| Compound | Symmetry | System | Method | Remark | Result |
|---|---|---|---|---|---|
| monoclinic Al1 Cu3 Ga2 O6 | C2/m, No. 12 | - | DFT-LDA | doubtful | hole effective mass (harmonic mean over directions) 1.123 mₑ |
| MgZnSe2 | P3m1 | - | GGA-PBE | - | hole effective mass (harmonic mean over directions) 0.347 mₑ |
| W2MoO9 | Cmmm | +3% uniaxial strain along [001] | GGA-PBE | doubtful: the gap is so narrow that the bands may be inverted | hole effective mass (harmonic mean over directions) 1.835 mₑ |
| MoSSe | P63mc | -0.8% uniaxial strain along [1-100] | DFT-LDA | - | hole effective mass (harmonic mean over directions) 0.823 mₑ; total energy per atom referenced to zero strain 0.846 meV atom⁻¹; uniaxial stress (tension positive) -1.686 GPa |
| hexagonal B2 N1 P1 | P6̄m2, No. 187 | - | PBE+D3(BJ) | - | hole effective mass (harmonic mean over directions) 0.114 mₑ; G_H 46.20 GPa; Young's modulus (Voigt–Reuss–Hill average) 118.8 GPa; c11 446.9 GPa; c12 231.8 GPa |
| tetragonal ordered BaHf₀.₅Zr₀.₅O₃ | P4/mmm, No. 123 | under 3 GPa | DFT-LDA | doubtful | hole effective mass (harmonic mean over directions) 1.155 mₑ |
| orthorhombic Ge1 Hf2 O8 Zr1 | C222, No. 21 | - | LAK | doubtful | hole effective mass (harmonic mean over directions) 4.162 mₑ |
| 3R-ScCuO₂ | - | under +1.5% shear between [112̄0] and [11̄00] | PBE+U | doubtful | hole effective mass (harmonic mean over directions) 1.066 mₑ |
| orthorhombic Br1 Cd1 Hg1 P1 | Pmm2, No. 25 | - | vdW-DF-cx | doubtful | hole effective mass (harmonic mean over directions) 0.469 mₑ |
| cubic Cs2 Ge1 I6 Pb1 | Fm3̄m, No. 225 | - | r²SCAN | - | hole effective mass (harmonic mean over directions) 0.103 mₑ; G_H 9.78 GPa; Young's modulus (Voigt–Reuss–Hill average) 24.95 GPa; c11 42.73 GPa; c12 6.41 GPa |
| CrO3 | Ama2 | -2.4% biaxial strain in the (001) plane | PBE+D3(BJ) | doubtful | hole effective mass (harmonic mean over directions) 2.592 mₑ |
| tetragonal F7 K2 Mn2 Rb1 | I4/mmm, No. 139 | - | GGA-PBE | not the ground state | hole effective mass (harmonic mean over directions) 1.248 mₑ; maximum local spin moment 4.156 μ_B |
| hexagonal ZnTiO₃ | - | - | WC | - | hole effective mass (harmonic mean over directions) 1.406 mₑ |
| NaBiS2 | R-3m | +1.6% biaxial strain in the (0001) plane | DFT-LDA | doubtful | hole effective mass (harmonic mean over directions) 0.736 mₑ |
| orthorhombic ordered Cd₀.₈Hg₀.₂S | Imm2, No. 44 | +3% biaxial strain parallel to (001) | GGA-PBEsol | - | hole effective mass (harmonic mean over directions) 0.186 mₑ; total energy per atom referenced to zero strain 6.176 meV atom⁻¹; mean in-plane normal stress in the tension-positive convention 1.310 GPa |
| ZrSi2O6 | C222 | - | GGA-PBE | doubtful | hole effective mass (harmonic mean over directions) 1.971 mₑ |
| InGa7Se7S | P3m1 | +0.75% shear strain between [1-100] and [0001] | r2SCAN+D3(BJ) | - | hole effective mass (harmonic mean over directions) 0.353 mₑ; total energy per atom referenced to zero strain 0.034 meV atom⁻¹; shearing stress (τ) 0.069 GPa |
| monoclinic ordered In₀.₅Ga₀.₅AlO₃ | Cm, No. 8 | +0.75% biaxial strain parallel to (010) | GGA-PBEsol | doubtful | hole effective mass (harmonic mean over directions) 3.266 mₑ |
| orthorhombic Ag2 Ba1 Te4 Zr1 | Cmm2, No. 35 | [010] axis strained uniaxially by -0.5% | AM05 | - | hole effective mass (harmonic mean over directions) 0.564 mₑ |
| trigonal ordered Mo₀.₅W₀.₅Se₂ | P3̄m1, No. 164 | [112̄0] axis strained uniaxially by +2.4% | PBE+D3(BJ) | - | hole effective mass (harmonic mean over directions) 0.871 mₑ; total energy per atom referenced to zero strain 5.933 meV atom⁻¹; uniaxial stress (tension positive) 3.967 GPa |
| rhombohedral ordered LiTa₀.₅Nb₀.₅O₃ | R3, No. 146 | -2.25% biaxial strain parallel to (112̄0), zero out-of-plane strain | vdW-DF-cx | doubtful | hole effective mass (harmonic mean over directions) 2.241 mₑ |
| trigonal Al2 O3 | P3₁21, No. 152 | - | GLLB-SC | doubtful | hole effective mass (harmonic mean over directions) 5.964 mₑ |
| tetragonal ordered PbZr₀.₅Ti₀.₅O₃ | P4/mmm, No. 123 | under 5 GPa | LAK | - | hole effective mass (harmonic mean over directions) 0.501 mₑ |
| anatase HfO2 | I41/amd | +0.5% biaxial strain in the (001) plane | DFT-LDA | doubtful | hole effective mass (harmonic mean over directions) 1.046 mₑ |
| tetragonal Al1 O4 V1 | I4₁/a, No. 88 | - | r²SCAN | - | hole effective mass (harmonic mean over directions) 1.491 mₑ |
| Zr3Si3N8 | P-6 | on the lattice of Ge3Si3N8 | GGA-PBEsol | - | hole effective mass (harmonic mean over directions) 0.685 mₑ |
| GeP | - | sheet | GGA-PBEsol | - | hole effective mass (harmonic mean over directions) 0.411 mₑ |
| orthorhombic ordered In₀.₂₅Ga₀.₂₅Al₀.₅Sb | Pmm2, No. 25 | - | GGA-PBEsol | - | hole effective mass (harmonic mean over directions) 0.086 mₑ; G_H 27.06 GPa; Young's modulus (Voigt–Reuss–Hill average) 68.88 GPa |
| monoclinic ordered Ge₀.₂₅Si₀.₇₅O₂ | C2/m, No. 12 | - | DFT-LDA | - | hole effective mass (harmonic mean over directions) 1.226 mₑ |
| rhombohedral ordered In₀.₅Ga₀.₅Se | R3m, No. 160 | - | LAK | - | hole effective mass (harmonic mean over directions) 0.299 mₑ |
| normal spinel Mg₂TiO₄ | - | - | MS2 | doubtful | hole effective mass (harmonic mean over directions) 1.757 mₑ |
| trigonal ordered W₀.₅Mo₀.₅S₁.₅Se₀.₅ | P3m1, No. 156 | -1% biaxial strain parallel to (0001) | GFN1-xTB (tight binding) | - | hole effective mass (harmonic mean over directions) 0.734 mₑ; total energy per atom referenced to zero strain 2.286 meV atom⁻¹; mean in-plane normal stress in the tension-positive convention -2.109 GPa |